Calculated properties

Task: estimate the r2SCAN+rVV10 result for the reaction HfCl4 → HfCl3* + Cl* at a full inhibitor layer of 1,3-dimethylimidazol-2-ylidene (bound by IMe + H* → C5H9N2*; 0.8 per nm²) on a-HfO$_2$ slab with 6.7 surface OH per nm² (lateral cell area: 1.19 nm²) (remark: not checked against measurements; in the adsorbed product the ligand only bridges to the surface; one patch of a glass that a learned potential made).
Answer: ΔE$_r$ for forming the adsorbed products from the non-interacting reactants -3.04 eV

Task: estimate the r2SCAN+rVV10 result for RuO4 adsorbed on Ru(0001), with a full layer of H in fcc hollows (1.01 nm² cell) (remark: a lower, reacted state exists; includes a rearrangement of the surface).
Answer: minimum O(molecule)–Ru(surface) distance 2.11 Å, percentage elongation of the most stretched Ru-O bond of the adsorbate 14 % and net Bader charge of the adsorbed molecule -1.03 e

Task: estimate the RPBE//r2SCAN+rVV10 result for an inhibitor layer of butanethiol (bound by BuSH → C4H9S* + ½ H2) on 0.50 ML O/W(110) in the (2×1) phase (3-fold hollow sites) (lateral cell area: 1.70 nm²) (remark: r2SCAN+rVV10 missed its lab check on layers' densities and losses).
Answer: reaction energy per molecule for raising the grafting density from 0 to 0.6 nm⁻² -0.77 eV

Task: estimate the transition-state theory on r2SCAN+rVV10 result for H2O adsorbed on a full inhibitor layer of isopropanol (bound by iPrOH → C3H7O* + ½ H2; 3.4 per nm²) on bare (111) face of copper (lateral cell area 1.48 nm², under 10 Pa of gas) (remark: this method missed its lab check on layers' densities and losses).
Answer: log10 of the fractional coverage of physisorbed or chemisorbed intact molecules in equilibrium with the gas at 250 °C, not counting reactions -6.5

Q: What does transition-state theory on HSE06-D3(BJ)//r2SCAN+rVV10 give for H2 adsorbed on methylated amorphous SiO2 (a model of SiOCH), with 2.8 Si-CH3 and 1.4 OH per nm², carrying the product of O-H* + Mo(C6H6)2 → O-Mo(C6H6)(C6H6·H)* (lateral cell area: 1.45 nm²) (remark: not checked against measurements; one patch of a glass that a learned potential made; the slab may have a lower form)?
A: The log10 k$_{des}$ (k$_{des}$ in s⁻¹) for desorption of the intact molecule at 150 °C is 12.6, the log10 k$_{des}$ (k$_{des}$ in s⁻¹) for desorption of the intact molecule at 250 °C is 12.6, the log10 k$_{des}$ (k$_{des}$ in s⁻¹) for desorption of the intact molecule at 350 °C is 12.6 and the log10 k$_{des}$ (k$_{des}$ in s⁻¹) for desorption of the intact molecule at 450 °C is 12.6.

Task: estimate the rev-vdW-DF2//r2SCAN+rVV10 result for the reaction Ru(cymene)(chd) → Ru(cymene)* + chd* (Ru(cymene)(chd) = (1,3-cyclohexadiene)(p-cymene)ruthenium) at a full inhibitor layer of butanethiol (bound by BuSH → C4H9S* + ½ H2; 5.6 per nm²), less one molecule per cell, on clean (100) surface of TiN (lateral cell area: 1.78 nm²) (remark: not checked against measurements; from a constrained structure, not a true saddle; the reference layer relaxed to a lower form).
Answer: E$_{TS}$ relative to the separated reactants 8.39 eV and activation energy from the adsorbed state 9.00 eV

Q: What does transition-state theory on r2SCAN+rVV10 give for the reaction [C5H7O2]* + Ru(C6H6)(chd) → [C5H7O2]Ru(C6H6)* + chd (Ru(C6H6)(chd) = (benzene)(1,3-cyclohexadiene)ruthenium) at a full inhibitor layer of acetylacetone (enol) (bound by Hacac + NH2* → C5H7O2* + NH3; 3.4 per nm²) on amorphous Si$_3$N$_4$ film surface with NH$_2$ and NH site densities of 4.3 and 4.3 nm⁻², respectively (lateral cell area 1.16 nm², under 10 Pa of gas) (remark: not checked against measurements; from a constrained structure, not a true saddle; its edge-sharing tetrahedra may be unusually reactive; one patch of a glass that a learned potential made; the products lie above the transition state; the slab has a lower form; with estimated vibrations)?
A: The common logarithm of the net per-site reaction rate in s⁻¹ at 150 °C, competition from other reactions ignored is -29.3, the common logarithm of the net per-site reaction rate in s⁻¹ at 250 °C, competition from other reactions ignored is -23.0 and the common logarithm of the net per-site reaction rate in s⁻¹ at 350 °C, competition from other reactions ignored is -19.0.